Q: What does HSE06 give for Sr$_2$AlAsO$_6$ [Fm$\bar{3}$m]?
A: The net moment is 0.00 μB/atom.

Q: What does isotropic Eliashberg theory in PBEsol give for Ra$_3$Au$_2$ [P4/mbm]?
A: The superconducting temperature by isotropic Eliashberg theory is 0.0 K.

Task: estimate the rev-vdW-DF2 result for LiPaN$_2$ [R$\bar{3}$m].
Answer: net moment 0.00 μB/atom

Q: What does r2SCAN+rVV10 give for K$_2$HfS$_2$F$_2$ [C2/c]?
A: The energy of formation is -2.59 eV/atom.

Task: estimate the r2SCAN result for AgBiSnS$_3$ [Cmc2$_1$].
Answer: volume 27.4 Å³/atom

Task: estimate the r2SCAN+rVV10 result for Ba2ZnSb2 [Ibam].
Answer: lowest optical vibration at Γ 58 cm⁻¹, highest vibration at Γ, with the longitudinal shift 171 cm⁻¹ and mean frequency of the polar vibrations 99 cm⁻¹

Task: estimate the r2SCAN+rVV10, for the best-conducting or the mean polarisation result for Y$_3$ScS$_2$Cl$_4$ [P3m1].
Answer: energy of the lowest plasmon for the best-conducting or the mean polarisation 3.21 eV

Q: What does DD-RSH-CAM with spin-orbit coupling give for TlIn(BO$_3$)$_2$ [R$\bar{3}$]?
A: The calculated excess of the least direct gap over the band gap by DD-RSH-CAM is 0.54 eV.